First-principles data

Q: What does r2SCAN meta-GGA give for Pt7Sb3 (I4/mmm)?
A: The average volume per atom is 18.3 Å³/atom.

Q: What does RPBE give for a (031) slab of triclinic Cu13Si2 (No. 2) (remark: on (031), C next to Cu, O to Cu and Si)?
A: The dissociative chemisorption energy of CO2 with fragments on neighbouring sites at the RPBE level is 0.47 eV.

Task: estimate the r2SCAN meta-GGA result for Cd16FeSi15N32 (P1).
Answer: K_0 186 GPa

Q: What does a search for surface states (r2SCAN) give for tetragonal DyAgTe2 (No. 113) (remark: 4f levels left out)?
A: The computed energy depth to which empty surface states extend into the bandgap is 0.00 eV, the computed extent of occupied surface states into the band gap is 0.00 eV and the computed energy range of the band gap covered by surface states is 0.00 eV.

Task: estimate the r2SCAN meta-GGA result for NbW7 (Im-3m).
Answer: enthalpy of formation -0.04 eV/atom

Q: What does r2SCAN meta-GGA give for Gd2W2O9 (P21/c)?
A: The mass density is 8.51 g/cm^3, the formation energy with respect to competing phases is 0 meV atom⁻¹ and the cohesion energy is 6.79 eV/atom.

Task: estimate the r2SCAN+rVV10 result for rhombohedral Sr3Pt2 (No. 148).
Answer: average volume per atom 29.1 Å³/atom

Task: estimate the r2SCAN meta-GGA result for rhombohedral MgMnO3 (No. 148).
Answer: net spin moment 0.00 μB per atom

Q: What does r2SCAN meta-GGA give for a (310) slab of tetragonal KPt4Si4 (No. 97)?
A: The surface energy per unit area is 1.06 J/m2.

Q: What does G0W0@r2SCAN, with the vacuum from r2SCAN give for a (0001) slab of palmierite-type barium orthovanadate?
A: The EA (G0W0, most stable surface) is -0.28 eV and the E_vac − E_VBM (G0W0, lowest-energy surface) is 5.87 eV.

Q: What does r2SCAN meta-GGA give for CoGa14AlO24 (P1)?
A: The shear elastic modulus is 84 GPa and the Young's modulus E is 219 GPa.

Q: What does r2SCAN meta-GGA give for Cu2BeSnS4 (I-42m)?
A: The enthalpy of formation is -0.61 eV/atom.

Q: What does HSE06 hybrid DFT give for rhombohedral CaPdF6 (No. 148)?
A: The computed minimum direct energy gap is 4.52 eV.

Task: estimate the HSE06 hybrid DFT result for hexagonal Bi2Ge2Te5 (P-3m1).
Answer: computed minimum direct energy gap 1.09 eV

Task: estimate the an optimally tuned hybrid (PBE-based, with a spin-orbit correction) result for orthorhombic Rb2SnAs2 (No. 72).
Answer: computed E_g,dir − E_g,fund (OT hybrid functional) 0.20 eV

Task: estimate the r2SCAN+rVV10 result for rhombohedral Eu7GdEr8Te16 (No. 166).
Answer: shear elastic modulus 32 GPa and Young's modulus E 81 GPa

Q: What does r2SCAN meta-GGA give for a (102) slab of orthorhombic Zr2O (No. 60)?
A: The workfunction is 3.56 eV.

Q: What does RPBE give for the (101) surface of Cu2GeTe3 (Imm2) (remark: relaxed again to a volume 9% larger than its try's)?
A: The *OH adsorption energy ΔE from RPBE is 0.10 eV, the *OOH adsorption energy ΔE from RPBE is 3.46 eV and the DFT-RPBE adsorption energy of OH relative to that of OOH is -3.363 eV.

Task: estimate the r2SCAN+U result for Y16CrMo15O48 (P-1).
Answer: shear elastic modulus 73 GPa and Young's modulus E 193 GPa

Q: What does RPBE give for a (010) slab of orthorhombic Mn4FeGe (No. 65) (remark: on the Mn side of (010), with the saddle 0.72 eV below the gas)?
A: The E_a(CO(g) dissociative adsorption, RPBE) is 0.00 eV.

Q: What does r2SCAN meta-GGA give for La4ZrN4 (C2/m)?
A: The shear elastic modulus is 59 GPa and the Young's modulus E is 140 GPa.

Q: What does r2SCAN+rVV10 give for AgInSnS4 (Imma)?
A: The K_0 is 74 GPa.

Task: estimate the a fit to the RPA's screening (on r2SCAN's bands) result for SrWO4 (P21/c).
Answer: range-separation parameter 1.37 Å⁻¹

Task: estimate the GGA-PBEsol result for monoclinic Ga2Al4O9 (No. 12).
Answer: computed VBM–CBM gap 3.52 eV